Calculated properties

When a sheet of InSe (space group R3m) (3-layer slab) is calculated with PBE+D3(BJ), the mean nearest-neighbour distance is 2.656 angstrom, the thickness d from the bottommost to the topmost atom is 21.99 angstrom and the mean interlayer distance is 8.308 angstrom.
We ran DFT-PBEsol on the (001) surface of MgO (space group Fm-3m) (8.4 Å film) and found that its mean nearest-neighbour distance is 2.101 angstrom, its extent of the slab's atomic coordinates along the surface normal is 6.381 angstrom and its minimum interatomic distance is 2.092 angstrom.
When a (11-20) film of NiAs (about 7 Å thick, with Co for the outermost Ni) is calculated with DFT-PBEsol, the mean nearest-neighbour distance is 2.295 angstrom, the thickness d from the bottommost to the topmost atom is 5.722 angstrom and the distance from a substituted site to the nearest host atom in the film is 2.235 angstrom.
When the (001) surface of IrCoSi2 (space group P21) (13.7 Å film) is calculated with DFT-PBEsol, the mean nearest-neighbour distance is 2.345 angstrom, the extent of the slab's atomic coordinates along the surface normal is 12.07 angstrom and the minimum interatomic distance is 2.279 angstrom.